Computed values

K3NaMoWO8 (P3m1), +1% uniaxial strain along [11-20], other dimensions held | HSE06 hybrid DFT (remark: doubtful: the cells may differ in a second way, such as a distortion that only some of them made, so their differences needn't come from the stated change) | theoretical bandgap: 6.30 eV
BaAu₅Zn (I4̄m2) | HSE12s+SOC | theoretical bandgap: 0.00 eV